Simulation summary

At the r2SCAN+rVV10 level, a Cl atom (bonded to Ta, and to Zr of the surface; one of 2 alike) of intact adsorbed TaCl5 on pristine (-111) facet of m-ZrO2 (coverage 0.75 per nm²) shows a Cl–Ta bond length of 2.48 Å, a Cl–Zr(surf) bond length of 2.72 Å and a height above the topmost non-hydrogen atom of the adsorbate-free surface of 1.5 Å.